| Formula | Symmetry | Functional | Remark | CdZnTe<sub>2</sub>–CdMgTe<sub>2</sub> mixing energy (P3m1 endmembers as reference) [meV/atom] |
|---|---|---|---|---|
| Cd3 Mg1 Te6 Zn2 | P31m, no. 157 | LDA | doubtful: it includes the strain energy of another functional's geometry | -1.295 |